With DFT-r2SCAN, we obtain for orthorhombic Pca2_1 ZrO2 with Gd and Ge on 12.5% and 6.25% of the cation sites and compensating V_O on 3.12% of the O sites (at zero stress, single quasirandom Zr26Gd4Ge2O62 supercell without domain walls, tensor axes: 1 long axis, 3 along P (P = 0 in fluorite)) (remark: not checked against measurements; the polar phase is strongly distorted; functionals disagree widely) a 33 component of the piezoelectric strain tensor d of -2.2 pm/V and a d33,f (clamped film, along c) of -1.56 pm/V.

Calculations on HfO2:(Sc,P) in the polar Pca2₁ phase, on 9.38% and 9.38% of cation sites respectively (at zero stress, single quasirandom Hf26Sc3P3O64 supercell without domain walls, tensor axes: 1 long axis, 3 along P (P = 0 in fluorite)) with DFT-PBEsol (remark: not checked against measurements; functionals disagree widely) yield a 33 component of the piezoelectric strain tensor d of 1.7 pm/V and a d33,f (clamped film, along c) of -1.28 pm/V.

With DFT-HSE06, we obtain for Pca2₁ ZrO2 with 9.38% Zn on cation sites, compensated by vacancies on 4.69% of O sites (at zero stress, single quasirandom Zr29Zn3O61 supercell without domain walls, tensor axes: 1 long axis, 3 along P (P = 0 in fluorite)) (remark: not checked against measurements) a 33 component of the piezoelectric strain tensor d of -0.7 pm/V, a 31 component of the piezoelectric strain tensor d of -1.9 pm/V, a 32 component of the piezoelectric strain tensor d of -2.5 pm/V, a 15 component of the piezoelectric strain tensor d of -3.3 pm/V, a 24 component of the piezoelectric strain tensor d of 7.9 pm/V and a d33,f (clamped film, along c) of -2.26 pm/V.

With DFT-PBEsol, we obtain for wurtzite AlN in which Ti replaces 2.08% of the cations and C replaces 2.08% of the anions (stress-free, Al47TiCN47 SQS supercell, one configuration, monodomain) (remark: the same calculation in r2SCAN+rVV10 missed its lab check) a 33 component of the piezoelectric strain tensor d of 6.3 pm/V, a 31 component of the piezoelectric strain tensor d of -2.6 pm/V, a 15 component of the piezoelectric strain tensor d of -2.9 pm/V and a d33,f (clamped film, along c) of 4.72 pm/V.

With DFT (LDA), we obtain for wurtzite Ga0.75Sc0.25N with O on 6.25% of the anion sites and compensating vacancies on 2.08% of the cation sites (stress-free, one quasi-random Ga35Sc12N45O3 cell, single domain) (remark: the same calculation in r2SCAN+rVV10 missed its lab check) a 33 component of the piezoelectric strain tensor d of 10.8 pm/V, a 31 component of the piezoelectric strain tensor d of -4.5 pm/V, a 15 component of the piezoelectric strain tensor d of -4.1 pm/V and a d33,f (clamped film, along c) of 6.40 pm/V.

With DFT-r2SCAN, we obtain for charge-compensated V-doped polar orthorhombic Hf0.5Zr0.5O2 (Pca2_1) with V on 12.5% and vacancies on 3.12% of the cation sites (at zero stress, single quasirandom Zr14Hf13V4O64 supercell without domain walls, tensor axes: 1 long axis, 3 along P (P = 0 in fluorite)) (remark: not checked against measurements; the polar phase is strongly distorted; uncertain, as one strain is very soft) a 33 component of the piezoelectric strain tensor d of -6.5 pm/V, a 31 component of the piezoelectric strain tensor d of -17.9 pm/V, a 32 component of the piezoelectric strain tensor d of 1.7 pm/V, a 15 component of the piezoelectric strain tensor d of -18.9 pm/V and a 24 component of the piezoelectric strain tensor d of 5.4 pm/V.

With DFT (LDA), we obtain for wurtzite-type GaN with magnesium substituted on 25% and hafnium on 25% of the cation sites (stress-free, Ga24Mg12Hf12N48 SQS supercell, one configuration, monodomain) (remark: the same calculation in r2SCAN+rVV10 missed its lab check) a 33 component of the piezoelectric strain tensor d of 31.3 pm/V, a 31 component of the piezoelectric strain tensor d of -10.9 pm/V, a 15 component of the piezoelectric strain tensor d of -3.8 pm/V and a d33,f (clamped film, along c) of 15.89 pm/V.

Calculations on wurtzite AlN in which Mg replaces 4.17% of the cations and O replaces 4.17% of the anions (stress-free, Al46Mg2N46O2 SQS supercell, one configuration, monodomain) with DFT (LDA) (remark: the same calculation in r2SCAN+rVV10 missed its lab check) yield a 33 component of the piezoelectric strain tensor d of 6.5 pm/V, a 31 component of the piezoelectric strain tensor d of -2.7 pm/V, a 15 component of the piezoelectric strain tensor d of -3.3 pm/V and a d33,f (clamped film, along c) of 4.81 pm/V.

Calculations on polar orthorhombic (space group No. 29) Hf0.5Zr0.5O2 with Y on 6.25% of cation sites, compensating V_O on 1.56% and uncompensated V_O on 1.56% of O sites (at zero stress, single quasirandom Hf15Zr15Y2O62 supercell without domain walls, tensor axes: 1 long axis, 3 along P (P = 0 in fluorite)) with DFT (LDA) (remark: not checked against measurements) yield a 33 component of the piezoelectric strain tensor d of -3.9 pm/V, a 31 component of the piezoelectric strain tensor d of 0.1 pm/V, a 32 component of the piezoelectric strain tensor d of -2.6 pm/V, a 15 component of the piezoelectric strain tensor d of -1.4 pm/V, a 24 component of the piezoelectric strain tensor d of 7.7 pm/V and a d33,f (clamped film, along c) of -4.75 pm/V.

With DFT-r2SCAN, we obtain for wurtzite ZnO with 6.25% uncompensated vacancies on the oxygen sublattice (σ = 0, Zn48O45 supercell, monodomain) (remark: not checked against measurements; may be wrong, to judge by measurements) a 33 component of the piezoelectric strain tensor d of 10.2 pm/V, a 31 component of the piezoelectric strain tensor d of -4.8 pm/V, a 15 component of the piezoelectric strain tensor d of -9.7 pm/V and a d33,f (clamped film, along c) of 5.62 pm/V.

With DFT-HSE06, we obtain for wurtzite AlN alloyed with Dy at 16.7% of the cation sites (stress-free, Al40Dy8N48 SQS supercell, one configuration, monodomain) (remark: the same calculation in r2SCAN+rVV10 missed its lab check) a 33 component of the piezoelectric strain tensor d of 9.0 pm/V, a 31 component of the piezoelectric strain tensor d of -3.9 pm/V, a 15 component of the piezoelectric strain tensor d of -3.9 pm/V and a d33,f (clamped film, along c) of 5.88 pm/V.

Calculations on Pca2₁ Hf0.25Zr0.75O2 with 6.25% Sc on cation sites, compensated by vacancies on 1.56% of O sites (at zero stress, single quasirandom Zr23Hf7Sc2O63 supercell without domain walls, tensor axes: 1 long axis, 3 along P (P = 0 in fluorite)) with DFT (LDA) (remark: not checked against measurements) yield a 33 component of the piezoelectric strain tensor d of -2.9 pm/V, a 31 component of the piezoelectric strain tensor d of -0.3 pm/V, a 32 component of the piezoelectric strain tensor d of -2.7 pm/V, a 15 component of the piezoelectric strain tensor d of -1.5 pm/V, a 24 component of the piezoelectric strain tensor d of 9.1 pm/V and a d33,f (clamped film, along c) of -3.91 pm/V.

With DFT-PBEsol, we obtain for wurtzite GaN with Mg on 16.7% of the cation sites and Si on 16.7% of the cation sites (stress-free, one quasi-random Ga32Mg8Si8N48 cell, single domain) (remark: the same calculation in r2SCAN+rVV10 missed its lab check) a 33 component of the piezoelectric strain tensor d of 3.7 pm/V, a 31 component of the piezoelectric strain tensor d of -1.8 pm/V, a 15 component of the piezoelectric strain tensor d of -3.5 pm/V and a d33,f (clamped film, along c) of 2.67 pm/V.

With DFT (LDA), we obtain for HfO2:(Lu,Ta) in the polar Pca2₁ phase, on 3.12% and 3.12% of cation sites respectively (at zero stress, single quasirandom Hf30LuTaO64 supercell without domain walls, tensor axes: 1 long axis, 3 along P (P = 0 in fluorite)) (remark: not checked against measurements) a 33 component of the piezoelectric strain tensor d of -2.5 pm/V, a 31 component of the piezoelectric strain tensor d of -1.6 pm/V, a 32 component of the piezoelectric strain tensor d of -1.8 pm/V, a 15 component of the piezoelectric strain tensor d of -1.6 pm/V, a 24 component of the piezoelectric strain tensor d of 7.5 pm/V and a d33,f (clamped film, along c) of -3.66 pm/V.

Calculations on ZrO2:(Y,Ta) in the polar Pca2₁ phase, on 6.25% and 6.25% of cation sites respectively (at zero stress, single quasirandom Zr28Y2Ta2O64 supercell without domain walls, tensor axes: 1 long axis, 3 along P (P = 0 in fluorite)) with DFT (LDA) (remark: not checked against measurements) yield a 33 component of the piezoelectric strain tensor d of -3.6 pm/V, a 31 component of the piezoelectric strain tensor d of -0.8 pm/V, a 32 component of the piezoelectric strain tensor d of -2.7 pm/V, a 15 component of the piezoelectric strain tensor d of -1.8 pm/V, a 24 component of the piezoelectric strain tensor d of 9.4 pm/V and a d33,f (clamped film, along c) of -4.91 pm/V.

Calculations on polar orthorhombic (Pca21) HfO2 with Y on 3.12% of the cation sites, Gd on 3.12% of the cation sites and compensating vacancies on 1.56% of the O sites (stress-free, one quasi-random Hf30YGdO63 cell, single domain, axis 1 the long one and 3 along the polarization as counted from fluorite) with DFT-PBEsol (remark: not checked against measurements) yield a 33 component of the piezoelectric strain tensor d of -2.2 pm/V, a 31 component of the piezoelectric strain tensor d of -2.1 pm/V, a 32 component of the piezoelectric strain tensor d of -2.1 pm/V, a 15 component of the piezoelectric strain tensor d of -2.4 pm/V, a 24 component of the piezoelectric strain tensor d of 7.4 pm/V and a d33,f (clamped film, along c) of -3.53 pm/V.

Calculations on wurtzite ZnO with Cd on 4.17% of the cation sites (stress-free, one quasi-random Zn46Cd2O48 cell, single domain) with DFT-r2SCAN (remark: the same calculation in r2SCAN+rVV10 missed its lab check) yield a 33 component of the piezoelectric strain tensor d of 12.3 pm/V, a 31 component of the piezoelectric strain tensor d of -6.1 pm/V, a 15 component of the piezoelectric strain tensor d of -13.7 pm/V and a d33,f (clamped film, along c) of 5.95 pm/V.

Calculations on polar orthorhombic (Pca21) Hf0.5Zr0.5O2 with Eu on 6.25% of the cation sites and compensating vacancies on 1.56% of the O sites (stress-free, one quasi-random Hf15Zr15Eu2O63 cell, single domain, axis 1 the long one and 3 along the polarization as counted from fluorite) with r²SCAN+rVV10 (remark: not checked against measurements) yield a 33 component of the piezoelectric strain tensor d of -2.8 pm/V, a 31 component of the piezoelectric strain tensor d of -1.8 pm/V, a 32 component of the piezoelectric strain tensor d of -2.9 pm/V, a 15 component of the piezoelectric strain tensor d of -2.5 pm/V, a 24 component of the piezoelectric strain tensor d of 7.5 pm/V and a d33,f (clamped film, along c) of -4.29 pm/V.

With DFT-PBEsol, we obtain for Pca2₁ Hf0.5Zr0.5O2 with 3.12% Cd on cation sites, compensated by vacancies on 1.56% of O sites (at zero stress, single quasirandom Zr16Hf15CdO63 supercell without domain walls, tensor axes: 1 long axis, 3 along P (P = 0 in fluorite)) (remark: not checked against measurements) a 33 component of the piezoelectric strain tensor d of -1.9 pm/V, a 31 component of the piezoelectric strain tensor d of -1.9 pm/V, a 32 component of the piezoelectric strain tensor d of -2.8 pm/V, a 15 component of the piezoelectric strain tensor d of -2.2 pm/V, a 24 component of the piezoelectric strain tensor d of 8.5 pm/V and a d33,f (clamped film, along c) of -3.42 pm/V.

Calculations on ZrO2:(Al,Ta) in the polar Pca2₁ phase, on 3.12% and 3.12% of cation sites respectively (at zero stress, single quasirandom Zr30AlTaO64 supercell without domain walls, tensor axes: 1 long axis, 3 along P (P = 0 in fluorite)) with DFT-HSE06 (remark: not checked against measurements) yield a 33 component of the piezoelectric strain tensor d of -1.7 pm/V, a 31 component of the piezoelectric strain tensor d of -6.6 pm/V, a 32 component of the piezoelectric strain tensor d of -2.4 pm/V, a 15 component of the piezoelectric strain tensor d of -5.7 pm/V, a 24 component of the piezoelectric strain tensor d of 8.5 pm/V and a d33,f (clamped film, along c) of -3.97 pm/V.

Calculations on Pca2₁ ZrO2 with 18.8% Y on cation sites, compensated by vacancies on 4.69% of O sites (at zero stress, single quasirandom Zr26Y6O61 supercell without domain walls, tensor axes: 1 long axis, 3 along P (P = 0 in fluorite)) with DFT-r2SCAN (remark: not checked against measurements; the polar phase is strongly distorted; a more distorted form of the stress-free polar phase is lower) yield a 33 component of the piezoelectric strain tensor d of 0.0 pm/V, a 31 component of the piezoelectric strain tensor d of 2.7 pm/V, a 32 component of the piezoelectric strain tensor d of -1.6 pm/V, a 15 component of the piezoelectric strain tensor d of 4.2 pm/V, a 24 component of the piezoelectric strain tensor d of 13.4 pm/V and a d33,f (clamped film, along c) of 0.05 pm/V.

Calculations on wurtzite ZnO with S on 2.08% of the anion sites (stress-free, Zn48O47S cell, single domain) with DFT-r2SCAN (remark: the same calculation in r2SCAN+rVV10 missed its lab check) yield a 33 component of the piezoelectric strain tensor d of 11.4 pm/V, a 31 component of the piezoelectric strain tensor d of -5.7 pm/V, a 15 component of the piezoelectric strain tensor d of -12.9 pm/V and a d33,f (clamped film, along c) of 5.67 pm/V.

With DFT-PBEsol, we obtain for wurtzite-type AlN with zinc substituted on 25% and hafnium on 25% of the cation sites (stress-free, Al24Zn12Hf12N48 SQS supercell, one configuration, monodomain) (remark: the same calculation in r2SCAN+rVV10 missed its lab check) a 33 component of the piezoelectric strain tensor d of 32.8 pm/V, a 31 component of the piezoelectric strain tensor d of -11.4 pm/V, a 15 component of the piezoelectric strain tensor d of -3.6 pm/V and a d33,f (clamped film, along c) of 17.10 pm/V.

With DFT-PBEsol, we obtain for wurtzite BeO alloyed with Zn at 41.7% of the cation sites (stress-free, Be28Zn20O48 SQS supercell, one configuration, monodomain) (remark: not checked against measurements; uncertain, as one strain is very soft) a 33 component of the piezoelectric strain tensor d of 4.1 pm/V, a 31 component of the piezoelectric strain tensor d of -2.1 pm/V and a 15 component of the piezoelectric strain tensor d of -3.4 pm/V.